Calculated properties

- the reaction cyclo[C(C(C)(CH3))CHCHC(CH3)CHCH]* → cyclo[C(C(C)(CH3))CHCHC(CH2)CHCH]* + H* on Ru(0001): optB88-vdW//rev-vdW-DF2 (remark: the same calculation in rev-vdW-DF2 missed its lab check) activation barrier from the adsorbed reactant 0.62 eV
- the reaction BHF2* → BHF* + F* on Mo(111): rev-vdW-DF2 (remark: this method missed its lab check) activation barrier from the adsorbed reactant 0.27 eV, energy of the transition state relative to the gas-phase reactant -0.91 eV